DFT results

RbLaO2 (R-3m), (11-20) surface, 5.6 Å film
functional: DFT-PBE
valence band maximum below the vacuum level: 2.79 eV

GaAl2AsSb2 (P1), neutral Al interstitial, 24-atom cell, from the pure elements
functional: MACE-MPA-0 (machine-learned potential)
ΔEf: 1.44 eV

orthorhombic Ba3Al2Si2 (Immm), (010) surface plane, 7.5 Å film
functional: DFT-PBEsol
surface energy: 0.81 J/m2

orthorhombic Ba3LaAs2 (Immm), (100) surface plane, 4.7 Å film
functional: DFT (r2SCAN)
surface energy: 0.34 J/m2

rhombohedral KTiSe2 (R3m)
functional: DFT (LDA)
remark: doubtful: it includes the strain energy of another functional's geometry
ΔHf: -1.26 eV per atom

In3P2As (P3m1)
functional: MACE-MPA-0+D3(BJ) (machine-learned potential)
volume per atom: 26.8 Å³ per atom

NbWS3Se (P1), P substituting for Se (next to 2 Nb and 1 W), 1 in 4
functional: r²SCAN+D3(BJ)
DOS within ~0.4 eV of EF: 0.429 states/eV per atom

Sn3ZnO4 (Pmm2)
functional: PBE+D3(BJ)
bulk modulus B: 32 GPa

Cd3ZnS2Te2 (Cmm2)
functional: DFT (r2SCAN)
elastic Debye temperature θD: 200.0 K

trigonal Si2CGe (P3m1), (11-20) surface plane, 6.8 Å film
functional: DFT-PBEsol
EA: 4.40 eV

Ga2TeSe, sheet, under +0.5% of biaxial strain in its plane
functional: DFT-PBE
remark: doubtful
valence band maximum below the vacuum level: 5.67 eV

tetragonal GeSiO4 (P-421m), (100) surface plane, 4.3 Å film
functional: HSEsol
calculated energy gap: 4.98 eV

monoclinic WMoSe4 (C2/m), two-dimensional (2D) nanosheet, 2 layers
functional: DFT (LDA)
EA: 4.21 eV

trigonal Pt2CuAl6 (P-3m1)
functional: SCAN
DOS within ~0.4 eV of EF: 0.320 states/eV per atom

orthorhombic Ta2NbN3 (Pmc21), neutral missing Nb atom (V_Nb), 24-atom cell, from the pure elements
functional: BLYP
remark: doubtful: it includes the strain energy of another functional's geometry
ΔEf: 3.28 eV

hexagonal Na3Li3Bi2 (P-6m2), Se dopant on a Bi site (Se_Bi) (next to 2 Li and 9 Na), 1 in 6
functional: revPBE+D3(BJ)
remark: doubtful
total magnetic moment per cell: 0.000 μ_B
largest local spin magnetic moment μ_spin: 0.000 μ_B